Computed values

Q: What does r²SCAN give for triclinic Ag9Ge2O11N [P1, triclinic]?
A: The density is 6.54 g/cm3, the formation energy ΔEcp relative to the most competing phases is 3 meV per atom and the cohesive energy is 3.65 eV per atom.

Task: estimate the HSE06 result for rhombohedral gadolinium scandium vanadium oxide Gd7Sc8VO16 [R-3m, rhombohedral].
Answer: theoretical bandgap 0.00 eV

Q: What does r²SCAN give for orthorhombic strontium aluminum hydride SrAlH5 [Pnma, orthorhombic]?
A: The E_f is -0.36 eV per atom.

Task: estimate the HSE06 result for Cu2CdGeSe2S2 [C2].
Answer: E_f -0.50 eV per atom

Task: estimate the r²SCAN result for the (103) surface plane of tetragonal FeRh5Al4 intermetallic [P4/mmm, tetragonal].
Answer: surface energy σ 2.34 J/m²

Task: estimate the DD-RSH-CAM with spin-orbit coupling result for NaAgCl4 [P21/c].
Answer: offset of the lowest direct gap above the band gap calculated with DD-RSH-CAM 0.07 eV

Q: What does r²SCAN give for the (115) surface plane of tetragonal Ni15Cu4Ga intermetallic [P4/mmm, tetragonal]?
A: The r2SCAN-calculated hydrogen adsorption energy ΔE_H is -0.73 eV, the r2SCAN-calculated chlorine adsorption energy ΔE_Cl is -1.55 eV and the r²SCAN adsorption energy difference ΔE_H* − ΔE_Cl* is 0.82 eV.

Task: estimate the r²SCAN result for the tetragonal Ti6ON2 (110) surface [P4_2/mnm, tetragonal].
Answer: surface energy σ 2.41 J/m²

Q: What does r²SCAN give for hexagonal Os3Hf3GeSb2 [P-62m, hexagonal]?
A: The B0 is 202 GPa.

Q: What does r²SCAN give for tetragonal yttrium vanadium oxide YVO4 [I4_1/amd, tetragonal]?
A: The density is 4.24 g/cm3, the formation energy ΔEcp relative to the most competing phases is -200 meV per atom and the cohesive energy is 6.65 eV per atom.
Measurements on it find a density of 4.22 g/cm³ (298 K).

Q: What does r²SCAN give for the 1:2 ordered perovskite Ta2MgBa3O9 (01-12) surface (remark: may be polar)?
A: The surface energy σ is 1.59 J/m².

Q: What does r²SCAN+rVV10 give for Cu3HgTe2 [C2/m]?
A: The volume per atom is 22.4 A^3/atom.

Q: What does r²SCAN give for cubic iron antimonide Fe13Sb3 [Pm-3m, cubic]?
A: The largest atom-resolved magnetic moment is 2.95 μB, the magnetic polarization J is 1.88 T, the abs((N_↑ − N_↓)/(N_↑ + N_↓)) at EF is 58 % and the min(E_non-FM) − EFM is 94 meV per magnetic atom.

Q: What does HSE06 give for tetragonal In2CdGeAs4 [I-42m, tetragonal]?
A: The theoretical smallest valence-to-conduction band separation at the same k-point is 0.47 eV and the theoretical band-gap energy (incl. SOC) is 0.38 eV.

Task: estimate the r²SCAN result for the (210) surface of CuAu-ordered GaAlAs2 [P-4m2].
Answer: surface energy σ 0.99 J/m²

Task: estimate the an optimally tuned hybrid (PBE-based) result for CdInSbTe [R3m].
Answer: optimally tuned short-range exact-exchange fraction 25.3 % and Wannier spread Ω of the orbital used for tuning 4.64 Å²

Q: What does r²SCAN+rVV10 give for monoclinic ZnCu2SiTe2Se2 [C2, monoclinic]?
A: The volume per atom is 23.5 A^3/atom.

Task: estimate the HSE06 result for rhombohedral Mg7TeBr12 [R-3, rhombohedral].
Answer: theoretical smallest valence-to-conduction band separation at the same k-point 4.54 eV and theoretical band-gap energy (incl. SOC) 4.38 eV

Q: What does r²SCAN give for monoclinic calcium copper silicide Ca2Cu2Si [C2/c, monoclinic]?
A: The E_f is -0.33 eV per atom.

Q: What does an optimally tuned hybrid (PBE-based) give for K2CuP [Cmcm]?
A: The optimally tuned short-range exact-exchange fraction is 24.2 % and the Wannier spread Ω of the orbital used for tuning is 3.60 Å².

Q: What does r²SCAN give for monoclinic Sc5Cu2 intermetallic [C2/c, monoclinic]?
A: The density is 4.04 g/cm3, the formation energy ΔEcp relative to the most competing phases is 42 meV per atom, the cohesive energy is 4.12 eV per atom and the Fermi-level density of states is 0.84 per eV per atom.

Task: estimate the r²SCAN result for the (110) surface of Sc2MoO6 [P42/mnm].
Answer: ionisation energy 7.29 eV

Q: What does r²SCAN+rVV10 give for the tetragonal thallium neodymium telluride TlNdTe4 (001) surface [P4/nbm, tetragonal] (remark: 4f levels left out)?
A: The ionisation energy is 3.65 eV.

Task: estimate the r²SCAN+rVV10 result for the trigonal InGe2SbTe5 (11-20) surface [P3m1, trigonal].
Answer: surface energy σ 0.45 J/m²